Computed values

Calculations on a Zn atom (bonded to 4 O at 1.89 to 2.08 Å) in a-Ga-Zn-O (cation ratio Ga:Zn = 1:5) (pristine structure from quench run 1) with LAK on r2SCAN geometries (remark: such values missed their lab check; a learned potential made the glass) yield a quadrupole coupling C_Q of ⁶⁷Zn of -33.0 MHz.